Computed values

| Crystal | Case | Method | Remark | Bader charge on H [e] |
|---|---|---|---|---|
| interstitial H in a stack of monoclinic HfO2(010) between TiN(001) electrodes with 7.5 more O per nm² | 3.9 Å inside the electrode from interface 2, 9.4×10¹³ per cm² | HSE | one site in one model; only metastable here | 0.22 |